compound; symmetry; method; result
hexagonal Hf4ZnC3; P63/mmc; r2SCAN; "bare plasma frequency ωpl 3.42 eV; root-mean-square Fermi velocity 5.69 ×10⁵ m/s; figure of merit ρ0λ 24.3 ×10⁻¹⁶ Ω m²; minimum unscreened plasma frequency 1.92 eV; maximum plasma frequency 3.97 eV; best-axis ρλ 18.5 ×10⁻¹⁶ Ω m²"
orthorhombic Sr2NiCu3; Fmmm; r2SCAN; "width of the hyperbolic region 0.00 eV; mean ε2 over 800–2500 nm (interband only, no Drude term) 19"